At the PBEsol level, a neutral missing molybdenum atom in MoGeO4 (space group I4_1md) (supercell size: 24 atoms) shows a density of states within about 0.4 eV of the Fermi energy of 0.146 states/eV per atom, a spin polarization near the Fermi level of 20.64 %, a total spin magnetic moment of the cell of 1.514 Bohr magnetons and a maximum local spin moment of 0.461 Bohr magnetons.

According to HSE06, a neutral Al vacancy (14-fold site) in Ru2CoAgAl4 (space group R-3m) (32-atom cell) has a density of states within about 0.4 eV of the Fermi energy of 0.174 states/eV per atom.

According to r2SCAN, a neutral hafnium interstitial in HfIn2 (space group P4/mmm) (supercell size: 24 atoms) has a density of states within about 0.4 eV of the Fermi energy of 0.593 states/eV per atom.

At the TM level, Co2CuAl2 (space group I4/mmm) shows a density of states within about 0.4 eV of the Fermi energy of 0.665 states/eV per atom, a spin polarization near the Fermi level of -48.36 % and a maximum local spin moment of 1.268 Bohr magnetons.

According to r2SCAN, a neutral missing cobalt atom in CoPtPdNi (space group I-4m2) (supercell size: 32 atoms) has a density of states within about 0.4 eV of the Fermi energy of 0.851 states/eV per atom, a spin polarization near the Fermi level of -62.56 %, a total spin magnetic moment of the cell of 28.33 Bohr magnetons and a maximum local spin moment of 2.212 Bohr magnetons.

At the r2SCAN+SOC level, a neutral Pd vacancy (site 2 of 5) in Pd12Zn3Bi (space group P4/mmm) (32-atom cell) shows a density of states within about 0.4 eV of the Fermi energy of 0.741 states/eV per atom.

At the HSE06 level, Ca2RhPdSn4 (space group Amm2) shows a density of states within about 0.4 eV of the Fermi energy of 0.313 states/eV per atom.

At the LDA level, Cd substituting for Ca in CaScS2 (space group R-3m) (1 in 7) shows a density of states within about 0.4 eV of the Fermi energy of 0.451 states/eV per atom.

At the rMS-RPBEl level, cadmium at the aluminum position (site 1 of 4) in Ti5Mo3Al4N4 (space group P3m1) (x_Cd = 25%) shows a density of states within about 0.4 eV of the Fermi energy of 0.577 states/eV per atom.

At the HSE06 level, Ag2CuSnSe4 (space group I-4) shows a density of states within about 0.4 eV of the Fermi energy of 0.480 states/eV per atom.

According to HSE03, a neutral missing niobium atom (site 1 of 3) in Nb5C2 (space group P-1) (supercell size: 28 atoms) has a density of states within about 0.4 eV of the Fermi energy of 0.554 states/eV per atom.

According to HSE06, a neutral copper-on-yttrium antisite defect in YCu4P2 (space group P4_2/mnm) (supercell size: 28 atoms) has a density of states within about 0.4 eV of the Fermi energy of 0.169 states/eV per atom.

At the optB88-vdW level, Ti3VC3 (space group Cmcm) (remark: doubtful: the average over energy may be far from the value at the Fermi level itself, and can even change the other way) shows a density of states within about 0.4 eV of the Fermi energy of 0.467 states/eV per atom.

According to HSE06, TaPt12In3 (space group P4/mmm) has a density of states within about 0.4 eV of the Fermi energy of 0.411 states/eV per atom.

According to r2SCAN, zinc at the titanium position in Cu3Au-type TiPt3 (site fraction 1/8) (remark: doubtful) has a density of states within about 0.4 eV of the Fermi energy of 0.402 states/eV per atom.

At the r2SCAN+SOC level, titanium at the hafnium position (site 2 of 2) in Hf2Ta3VC6 (space group P3m1) (site fraction 1/8) shows a density of states within about 0.4 eV of the Fermi energy of 0.278 states/eV per atom.

At the LDA level, CuCo2Sn2 (space group Pmma) shows a density of states within about 0.4 eV of the Fermi energy of 0.756 states/eV per atom, a spin polarization near the Fermi level of -3.34 % and a maximum local spin moment of 0.112 Bohr magnetons.

At the HISS level, a neutral palladium-on-niobium antisite defect in Nb2Pd9Zn (space group P4/mmm) (supercell size: 24 atoms) (remark: doubtful: the average over energy may be far from the value at the Fermi level itself, and can even change the other way) shows a density of states within about 0.4 eV of the Fermi energy of 0.311 states/eV per atom.

According to AM05, In substituting for Si (site 3 of 3) in Mg9Si5 (space group P63/m) (1 in 10) has a density of states within about 0.4 eV of the Fermi energy of 0.202 states/eV per atom.

According to PBEsol, molybdenum at the iron position (site 1 of 4) in MnFe4PdNi4 (space group P4mm) (x_Mo = 25%) has a density of states within about 0.4 eV of the Fermi energy of 0.945 states/eV per atom, a spin polarization near the Fermi level of -22.72 %, a total spin magnetic moment of the cell of 13.59 Bohr magnetons and a maximum local spin moment of 3.217 Bohr magnetons.

At the r2SCAN+SOC level, TiMo4 (space group R-3m) shows a density of states within about 0.4 eV of the Fermi energy of 0.566 states/eV per atom.

At the PBEsol level, manganese at the copper position in Hf3Cu2Al7 (space group C2/m) (site fraction 1/6) shows a density of states within about 0.4 eV of the Fermi energy of 0.358 states/eV per atom.

At the PBEsol level, a neutral missing gallium atom in Hf5Ga2Sb (space group Fmmm) (supercell size: 32 atoms) shows a density of states within about 0.4 eV of the Fermi energy of 0.947 states/eV per atom.

At the LDA (VWN) level, Pd substituting for Pt (site 2 of 3) in Pt5Cu3 (space group R-3m) (5% Pd) shows a density of states within about 0.4 eV of the Fermi energy of 0.760 states/eV per atom.